| compound | symmetry | theory | remark | longitudinal-optical (LO) phonon frequency at the Brillouin zone center [cm-1] |
|---|---|---|---|---|
| yttrium aluminum garnet (YAG) | - | BLYP | the highest of several | 806 |
| sodium trititanate (Na<sub>2</sub>Ti<sub>3</sub>O<sub>7</sub>) | #11 | HSE06+D3 | the highest of several in any direction | 1007 |
| olivine-type lithium nickel phosphate | - | LDA | the highest of several in any direction | 1135 |
| scheelite-type CaMoO4 | I41/a | PBE+D3 | the highest of several in any direction | 892 |
| scandium chromium oxide Sc<sub>3</sub>CrO<sub>6</sub> | #148 | PBE | the highest of several in any direction | 692 |
| cubic KTO | - | LDA | the highest of several | 816 |
| rock-salt NbC | Fm-3m | rev-vdW-DF2 | the same as its TO mode, since it is a metal in this method | 529 |
| titanium trisulfide (TiS<sub>3</sub>) | #11 | HSE06 | the highest of several in any direction | 592 |